Calculated properties

MACE-MPA-0 (machine-learned potential) predicts that Ge3Ni4SiSr2 [Amm2, no. 38] has a formation energy of -0.53 eV/atom.